crystal & space group & system & theory & vacuum work function [eV] \\
\hline
LaRuSi3 & I4mm & (101) surface, ending in half a plane of La over Si & r2SCAN & 3.00 \\